Calculated properties

ScNi4P2 (space group P42/mnm), (211) surface, no spin by r2SCAN meta-GGA → work function 4.51 eV
Ho3N2(10-11) surface (space group P-3m1, trigonal) by r2SCAN meta-GGA → work function 2.91 eV
Mo5Mn(116) surface (space group P4/mmm, tetragonal) by r2SCAN meta-GGA → work function 4.09 eV
CrSi2-type HfSn2(11-21) surface by r2SCAN meta-GGA → work function 4.18 eV
ErCd4(001) surface (space group Imma, orthorhombic) by r2SCAN meta-GGA → work function 4.08 eV
MnNi5As (space group P4/mmm), (001) surface by r2SCAN meta-GGA → work function 5.07 eV
Nb3Sb (space group Pm-3n), (310) surface by r2SCAN meta-GGA → work function 3.91 eV
CaPdGe2(100) surface (space group Cmcm, orthorhombic) by r2SCAN meta-GGA → work function 3.68 eV
YZr3Ir2(010) surface (space group Pmc21, orthorhombic) by r2SCAN meta-GGA → work function 2.99 eV
m-Nb12O29(20-1) surface by r2SCAN meta-GGA → work function 3.50 eV
ErCoC(103) surface (space group P42/mmc, tetragonal) by r2SCAN meta-GGA → work function 3.52 eV
Na2Sr2Ag15 (space group R-3m), (01-12) surface by r2SCAN meta-GGA → work function 3.36 eV
ZrMnIr(121) surface (space group Imma, orthorhombic) by r2SCAN meta-GGA → work function 4.00 eV
La2Cu2Al(110) surface (space group C2/c, monoclinic) by r2SCAN meta-GGA → work function 2.26 eV
Sc4CoPt(100) surface (space group I422, tetragonal) by r2SCAN meta-GGA → work function 2.58 eV
Fe2AlB2 (space group Cmmm), (041) surface by r2SCAN meta-GGA → work function 4.65 eV
Dy2Hg3(110) surface (space group I4/mmm, tetragonal) by r2SCAN meta-GGA → work function 3.62 eV
Fe4Zn(10-10) surface (space group R-3m, rhombohedral) by r2SCAN meta-GGA → work function 4.16 eV
chromium diselenide(0001) surface (space group P-3m1, trigonal) by r2SCAN+rVV10 → work function 6.10 eV
Mg2Ir6B(110) surface (space group Fm-3m, cubic) by r2SCAN meta-GGA → work function 4.71 eV
HfTa5Mo6(100) surface (space group Immm, orthorhombic) by r2SCAN+rVV10 → work function 4.73 eV
CsCl-type ZrZn(211) surface by r2SCAN meta-GGA → work function 3.78 eV
Sr2Pt2Cd(011) surface (space group Immm, orthorhombic) by r2SCAN+rVV10 → work function 3.34 eV
Y2Zr2N3(01-15) surface (space group R-3m, rhombohedral) by DFT (PBEsol) → work function 2.88 eV
Hf2ZnSb3(110) surface (space group P-4m2, tetragonal) by r2SCAN meta-GGA → work function 4.46 eV
Cu3Au-type PdCu3(211) surface by r2SCAN meta-GGA → work function 4.60 eV
Pd8GaSn2(101) surface (space group P4/mmm, tetragonal) by r2SCAN meta-GGA → work function 4.47 eV
ordered Hf0.25Ti0.75N(201) surface (space group Cmmm, orthorhombic) by DFT (PBEsol) → work function 2.73 eV
titanium monoboride(010) surface (space group Cmcm, orthorhombic) by r2SCAN meta-GGA → work function 3.36 eV
Mg3Zn2Ga3(001) surface (space group Cmcm, orthorhombic) by r2SCAN meta-GGA → work function 4.03 eV
Cu3GaTe4(210) surface (space group Pmn21, orthorhombic) by r2SCAN+rVV10 → work function 5.34 eV
Ag3Au5(111) surface (space group Cmmm, orthorhombic) by r2SCAN meta-GGA → work function 4.69 eV